DFT results

Formula & Symmetry & measured & Functional & E_form [eV atom⁻¹] \\
\hline
ZnZrO3 & R-3c & - & r²SCAN+rVV10 & -2.85 \\
Y2CS & P63/mmc & - & DFT-HSE06 & -1.43 \\
rhombohedral Os1 Si7 & R-3 & - & DFT-r2SCAN & 0.02 \\
orthorhombic B1 Ga1 O4 Zn1 & Pnma & - & DFT-r2SCAN & -2.13 \\
Tl2VO3 & Pm & - & r²SCAN+U & -1.67 \\
tetragonal zinc phosphide & I-42d & Zn3P2 (P42/nmc): formation enthalpy = -165.3 kJ/mol, or -0.34271 eV/atom (298 K) & DFT-r2SCAN & -0.22 \\
orthorhombic Cs4 F10 Na2 O2 Y2 & Immm & - & r²SCAN+rVV10 & -3.32 \\
rhombohedral nickel stannate & R-3 & - & r²SCAN+rVV10 & -1.59 \\
rhombohedral Al4 C5 Zr2 & R-3m & - & r²SCAN+D4 & -0.52 \\
monoclinic N9 Si7 & P2₁/m & - & DFT-r2SCAN & -1.19 \\
orthorhombic As1 Co4 K2 Te3 & Amm2 & - & DFT-r2SCAN & -0.34 \\
trigonal O6 Pt2 Rh3 & P-3m1 & - & r²SCAN+D4 & -0.73 \\